Calculated properties

With PET-OMat-S (machine-learned potential), we obtain for CaNi2Ga [R-3m] a C44 of 14.49 GPa, a Poisson's ratio (Voigt–Reuss–Hill average) of 0.306, a longitudinal wave velocity of the polycrystalline aggregate of 4.461 km/s, an isotropic aggregate VS of 2.359 km/s and a ΘD (elastic) of 299.3 K.